First-principles data

## TiF$_2$Cl$_2$ (Cmmm), +1% biaxial strain parallel to (010)
CHGNet 0.3.0+D3(BJ) (machine-learned potential) results
atomic volume: 23.5 A^3/atom

## Fe$_2$PtNi (Pmmm), -0.8% biaxial strain parallel to (010)
EAM (force field) results
atomic volume: 11.8 A^3/atom